Calculated properties

Crystal  Space group  Functional  Result
anatase-type zirconia  -  r2SCAN  mean Bader basin volume (Zr) 10.4 Å³; mean Bader basin volume (O) 16.3 Å³
CsKSiTeSe2  P-1  r2SCAN+rVV10  mean Bader basin volume (Cs) 39.9 Å³; mean Bader basin volume (K) 23.2 Å³; mean Bader basin volume (Si) 11.5 Å³; mean Bader basin volume (Te) 46.5 Å³; mean Bader basin volume (Se) 45.8 Å³
CoRh2Te4  C2/m  r2SCAN  mean Bader basin volume (Co) 12.3 Å³; mean Bader basin volume (Rh) 17.6 Å³; mean Bader basin volume (Te) 26.7 Å³
Li3CmI6  C2  r2SCAN+rVV10  mean Bader basin volume (Li) 4.3 Å³; mean Bader basin volume (Cm) 21.2 Å³; mean Bader basin volume (I) 49.8 Å³
CaPdSi  Pnma  r2SCAN  mean Bader basin volume (Ca) 13.1 Å³; mean Bader basin volume (Pd) 23.6 Å³; mean Bader basin volume (Si) 20.1 Å³
Mg8Ir2Au  C2/m  r2SCAN  mean Bader basin volume (Mg) 6.7 Å³; mean Bader basin volume (Ir) 49.2 Å³; mean Bader basin volume (Au) 46.7 Å³
Pb3(SeO3)2Cl2  C2/c  r2SCAN  mean Bader basin volume (Pb) 21.8 Å³; mean Bader basin volume (Se) 15.9 Å³; mean Bader basin volume (Cl) 31.1 Å³; mean Bader basin volume (O) 14.7 Å³
Zr4TaAl3  I4/mcm  r2SCAN  mean Bader basin volume (Zr) 17.8 Å³; mean Bader basin volume (Ta) 22.3 Å³; mean Bader basin volume (Al) 22.0 Å³